DFT results

MACE-MPA-0 (machine-learned potential) predicts that rhombohedral lithium bismuthate [R-3] has a lowest Γ-point phonon frequency excluding acoustic modes (imaginary reported as negative) of 81.95 cm-1.

PET-OMAD-S (machine-learned potential) predicts that monoclinic As2B2In2PSb [C2] has a ΔH_f of 0.1 eV atom⁻¹.

GGA-PBEsol predicts that a sheet of InTe (on the lattice of InSe) has an E_vac − E_CBM of 3.7 eV.

MACE-MPA-0 (machine-learned potential) predicts that 27R-silicon carbide (+1% uniaxial deformation along [1-100]) has a strain energy per atom of 1.350 meV atom⁻¹ and a uniaxial stress (tension positive) of 4.107 GPa.